Calculated properties

## Bi₂I₂SSe, isolated sheet
PBEsol results
remark: doubtful
E_vac − E_VBM: 6.04 eV

## GeI₂ (P6₃mc), isolated sheet, layer count 4
HSE06 results
E_vac − E_VBM: 6.20 eV

## ordered Cd₀.₅Hg₀.₅S (R3̄m), (101̄0) surface plane, film thickness 7.1 Å
SG4 results
E_vac − E_VBM: 4.90 eV

## Hf₃PtS₈, V_S⁰ center (site 2 of 4) in a sheet, cell size N_atoms = 36
r2SCAN+D3(BJ) results
E_vac − E_VBM: 6.00 eV

## CdF₆MgRb₂ (Fm3̄m), (110) surface plane, film thickness 9.0 Å
PBEsol results
E_vac − E_VBM: 7.01 eV

## Cu2HgSiSSe3 (Cm), (010) surface, 8.0 Å film
MS-PBEl results
E_vac − E_VBM: 5.52 eV

## I₂Pb (P3m1), isolated sheet, layer count 3
MGGAC results
E_vac − E_VBM: 6.72 eV

## GaO (Immm), (100) surface plane, film thickness 9.8 Å
r²SCAN results
E_vac − E_VBM: 4.91 eV

## Cl₃MoN (P1̄), isolated sheet, layer count 2
N12 results
E_vac − E_VBM: 7.61 eV

## YNbO4 (P2/c), (010) surface, 5.4 Å film
BEEF-vdW results
E_vac − E_VBM: 7.33 eV

## GeS2 (Fdd2), (100) surface, 6.4 Å film
N12-SX results
E_vac − E_VBM: 6.04 eV

## GeP, Si_P center in a sheet, 1/18 substitution
LDA results
E_vac − E_VBM: 5.45 eV